Computed values

A substitutional iodine impurity at the tellurium site (I_{Te}) (site 1 of 2) in Y8GeP3Te4 [#166] (1 in 8) was studied in PET-OMat-S (machine-learned potential), where its substitutional energy equals 0.92 eV.